AlN(10-10) (clean surface), surface Al atom (bonded to 3 N, and to N of the adsorbate; 0.1 Å above the adsorbate-free surface's top heavy atom) beside reacted HfCp(NMe2)3 (split into C9H17HfN2 (on Al and N) and C2H6N (on Al)), 0.59 nm⁻² coverage
functional: r2SCAN on r2SCAN+rVV10 geometries
remark: other products may be lower
ground-state q_Bader(Al): 2.40 e
Bader charge on Al in the core-hole state, including the charge of the hole: 2.68 e